{"formula": "hydroxyl-covered monoclinic HfO₂(1̄11) with OH densities of 2.3 nm⁻² (terminal) and 2.3 nm⁻² (bridging)", "case": "surface O atom (bonded to 3 Hf, and to Ru of the adsorbate; 1.3 Å below the adsorbate-free surface's top heavy atom) beside intact adsorbed RuO4, coverage 0.76 per nm²", "xc": "r²SCAN on r²SCAN+rVV10 geometries", "Bader charge of O (ground state) [e]": -1.18, "Bader charge of O (with the core hole, counting its charge) [e]": -0.79}
{"formula": "α-quartz SiO2", "sg": "P3221", "case": "As on Si's site, charge -1, atom: O with 1 Si at 1.61 Å and 1 As at 1.83 Å, 1.8 Å from the defect", "xc": "DFT-r2SCAN", "Bader charge of O (ground state) [e]": -1.42, "change in the Bader charge of O (from the perfect crystal) [e]": 0.20}
{"formula": "bare α-Al2O3(0001)", "case": "surface O atom (bonded to 4 Al; level with the adsorbate-free surface's top heavy atom) beside reacted NF3 (split into NO (with O from the slab, with no bond to the surface) and 3 × F (on Al)), coverage 0.73 per nm²", "xc": "r²SCAN on r²SCAN+rVV10 geometries", "remark": "other products may be lower", "Bader charge of O (ground state) [e]": -1.68, "Bader charge of O (with the core hole, counting its charge) [e]": -0.96}